When rhombohedral HoBiTe3 [No. 160] is calculated with HSE06 hybrid DFT (remark: 4f levels left out), the calculated E_g is 1.4 eV.

When triclinic FeCu3Si8P12 [No. 1] is calculated with r2SCAN meta-GGA, the highest magnetic moment on any atom is 2.32 μ_B, the J_s is 0.00 T and the ferromagnetic stabilization energy relative to the lowest competing magnetic order is -8 meV per magnetic atom.

When a (110) slab of La3Fe5O12 garnet is calculated with the study of adsorption in HSE06+D4 (starting from r2SCAN's structures), the HSE06-D4 adsorption energy of OH is -0.45 eV.

When Ca4Rh7Bi6 [Im-3m] is calculated with r2SCAN meta-GGA, the surface energy of the most stable facet and termination is 0.59 J m⁻².

We ran r2SCAN+rVV10 on orthorhombic Sr2SiSe4 [No. 40] and found that its enthalpy of formation is -1.6 eV/atom.

When PrBi7Ti6O24 [P1] is calculated with r2SCAN meta-GGA (remark: 4f moments left out), the magnetic moment per atom is 0.0 μB/atom.

When Y4NiGa3 [Pmm2] is calculated with r2SCAN meta-GGA, the modulus of rigidity (G) is 33 GPa and the Young's modulus of elasticity is 85 GPa.

We ran r2SCAN meta-GGA on monoclinic Co2P5O16 [No. 13] and found that its equilibrium crystal shape (ECS) elongation is 1.05, its particle flatness (Wulff model) is 1.2, its Wulff area fraction of the main facet family is 35 %, its surface energy weighted by Wulff facet area fractions is 0.913 J m⁻², its ΔE_f (5 nm particle) is -1.884 eV/atom and its degree of sphericity of the equilibrium crystal habit is 0.89.